Calculated properties

Crystal  System  Theory  Distance between Re and its nearest neighbor N in the +2 charge state [Å]  Magnitude of the Re displacement from its lattice site for defect charge +2 [Å]  Distance between Re and its nearest neighbor N in the +1 charge state [Å]  Magnitude of the Re displacement from its lattice site for defect charge +1 [Å]  Distance between Re and its nearest neighbor N in the 0 charge state [Å]  Magnitude of the Re displacement from its lattice site for defect charge 0 [Å]
orthorhombic tantalum(V) nitride  rhenium replacing tantalum (ReTa), occupying 8f with 6 N neighbours at an average 2.09 Å  HSE06  1.73  0.13  1.73  0.12  1.92  0.05